Calculated properties

With r2SCAN+rVV10, quasi-harmonic to first order, we obtain for Zn₂SiO₄ phase III a mean linear thermal expansion at 300 K by r2SCAN of 2.1 10⁻⁶/K, a mean linear thermal expansion from 300 to 1000 K by r2SCAN of 3.5 10⁻⁶/K, a mean Grüneisen parameter at 300 K by r2SCAN of 0.23 and a thermal pressure coefficient at 300 K by r2SCAN of 0.53 MPa/K. In the lab, Zn2SiO4 (R-3) shows a linear thermal expansion coefficient of 3.18 10⁻⁶/K (298 to 1273 K). In the lab, Zn2SiO4 (willemite, R-3) shows a Grüneisen parameter of 0.52 (high-temperature limit, thermal expansion).

Calculations on Co₇NiSi₁₆ (space group Fm3̄m) with r2SCAN, quasi-harmonic to first order yield a mean linear thermal expansion at 300 K by r2SCAN of 8.2 10⁻⁶/K, a mean linear thermal expansion from 300 to 1000 K by r2SCAN of 9.3 10⁻⁶/K, a mean Grüneisen parameter at 300 K by r2SCAN of 1.67 and a thermal pressure coefficient at 300 K by r2SCAN of 4.66 MPa/K.

With r2SCAN, quasi-harmonic to first order, we obtain for Co₇Ni₂ (space group Cmcm) a mean linear thermal expansion at 300 K by r2SCAN of 12.3 10⁻⁶/K, a mean linear thermal expansion from 300 to 1000 K by r2SCAN of 13.3 10⁻⁶/K, a mean Grüneisen parameter at 300 K by r2SCAN of 2.18 and a thermal pressure coefficient at 300 K by r2SCAN of 7.96 MPa/K.

Calculations on TaPd₂ (space group Immm) with r2SCAN, quasi-harmonic to first order yield a mean linear thermal expansion at 300 K by r2SCAN of 9.33 10⁻⁶/K, a mean linear thermal expansion from 300 to 1000 K by r2SCAN of 9.6 10⁻⁶/K, a mean Grüneisen parameter at 300 K by r2SCAN of 2.35 and a thermal pressure coefficient at 300 K by r2SCAN of 6.10 MPa/K.